With DFT-r2SCAN, we obtain for Cd4BeO5 (space group Cmc21) a volume per atom of 13 Å³ per atom.
Calculations on NiTeO₄ (space group I4₁md, tetragonal) with r2SCAN+U yield a bulk modulus B0 of 175 GPa.